First-principles data

At the HSE06 level, an iron dopant on a copper site (Fe_Cu) in CuMg₃Y₂ in R3̄m (1 out of 4) shows a D(E) averaged from about 0.4 eV below to about 0.4 eV above E_F of 0.669 states/eV per atom, a spin polarisation of the electronic states near the Fermi level of -4.08 % and a largest on-site spin moment of 3.288 μ_B.
According to HSE06, Ni substituting for Zn (site 4 of 4) in Ir3Zn7 in P-1 (1 in 21) has a D(E) averaged from about 0.4 eV below to about 0.4 eV above E_F of 0.219 states/eV per atom.
According to r²SCAN+D3(BJ)-ATM, a sheet of InSbSe3 in P3m1 (2 layers) (remark: doubtful) has an electron affinity χ of 4.36 eV.
At the r²SCAN level, a slab model of the (101̄0) surface of Cu₆La₂Sr (approximately 13 Å in thickness, {11-20}-oriented in the parent hexagonal frame, nickel in place of the outermost copper) shows a workfunction of 3.17 eV.
According to v2-sregTM, Hf₇N₁₆Ti₅ in Pm (remark: doubtful) has an average electron effective mass of 1.25 m_e.
At the r²SCAN level, the (100) surface of Ca2PtO4 in Pbam (8.6 Å film) shows a surface energy of 2.03 J/m^2.
According to v2-sregTM, a palladium dopant on an iridium site (Pd_Ir) in Ir₃Nb in Pm3̄m (1 out of 24) has a D(E) averaged from about 0.4 eV below to about 0.4 eV above E_F of 0.413 states/eV per atom.
At the PBEsol level, a neutral helium interstitial (Heᵢ) in HfO₇Si₂V in C2 (33-site supercell) shows a total magnetization of the cell of 9 μ_B and a largest on-site spin moment of 2.280 μ_B.
At the PET-OMat-S (machine-learned potential) level, a neutral carbon interstitial (Cᵢ) in CaRh₉Y₂ in C2/m (36-site supercell, all Δμ = 0 relative to the elemental phases) shows an E_f of 1.33 eV.
At the PBEsol+SOC level, the GdO₄Ru (001) surface in P2₁/c (film 3.6 angstroms in thickness) (remark: not the ground state) shows a surface energy of 0.99 J/m^2.
At the PBEsol+DMFT level, FePtSn₆Sr₂ in Amm2 shows a long-time d-shell moment in the paramagnet (maximum over sites) of 0.492 μ_B, a maximum equal-time d-shell moment of 1.798 μ_B and a quasiparticle mass enhancement factor m*/m_b of 1.280.
At the HSEsol level, Mg₂PdSr in Cmcm shows a D(E) averaged from about 0.4 eV below to about 0.4 eV above E_F of 0.472 states/eV per atom.
At the r²SCAN level, the MoO₆Rh₂ (001) surface in P4₂/mnm (film 9.0 angstroms in thickness) shows a D(E) averaged from about 0.2 eV below to about 0.2 eV above E_F of 0.339 states/eV per atom.
At the HISS+SOC level, a cadmium dopant on an aluminum site (Cd_Al) in Al₄CaMg in F4̄3m (6.25% Cd-doped) shows a D(E) averaged from about 0.4 eV below to about 0.4 eV above E_F of 0.432 states/eV per atom.
At the LDA level, neutral antisite nickel on the silver sublattice (Ni_Ag) (site 2 of 2) in Ag₂Al₄Ni in I4mm (35-site supercell, all Δμ = 0 relative to the elemental phases) (remark: doubtful: it includes the strain energy of another functional's geometry) shows an E_f of -0.39 eV.
At the PET-OMAD-S (machine-learned potential) level, the SScSe (110) surface in C2/m (film 14.5 angstroms in thickness) shows a surface energy of 0.69 J/m^2.
According to EV93, Se4TeO in C2 (remark: doubtful) has a relative permittivity ε_r (electronic contribution, averaged over directions) of 11.21, a strong-absorption onset (α = 10 μm⁻¹) of 1.636 eV, a 589 nm refractive index of 4.403 and a static refractive index n(0) averaged over directions of 3.348.
According to PBEsol, neutral antisite tin on the cadmium sublattice (Sn_Cd) (site 2 of 3) in Cd₅Se₈Sn₃ in R3̄m (32-site supercell, all Δμ = 0 relative to the elemental phases) has an E_f of 0.15 eV.
At the HSE06 level, Sc3Ni4Ge2Si2 in Immm shows a D(E) averaged from about 0.4 eV below to about 0.4 eV above E_F of 0.312 states/eV per atom.
According to SOGGA, neutral antisite arsenic on the nickel sublattice (As_Ni) in As₂Ni₂O₈Sr in R3̄ (52-site supercell) has a total magnetization of the cell of 13 μ_B and a largest on-site spin moment of 1.529 μ_B.
According to r²SCAN, Rh substituting for Zn in orthorhombic ZnSiN2 in Pna21 (1 in 8) has a total magnetization of the cell of 3 μ_B and a largest on-site spin moment of 1.786 μ_B.
According to PBEsol, the (110) surface of AgHS in Ama2 (10.8 Å film) has an electron affinity χ of 3.77 eV.
According to r²SCAN, the AuHf₃Sb₂Zr₃ (101̄0) surface in P6̄2m (film 13.3 angstroms in thickness) has an avg. NN distance r_NN of 2.856 Å, a film thickness (nucleus to nucleus) of 11.57 Å and a closest atom–atom distance of 2.679 Å.
According to r²SCAN+rVV10, a titanium dopant on a bismuth site (Ti_Bi) in Bi₂GeSe₄ in R3̄m (1 out of 8) has an a of 4.076 Å, an avg. dopant–NN distance (6 neighbors) of 2.678 Å and an atomic volume change ΔΩ/Ω_0 of -1.420 %.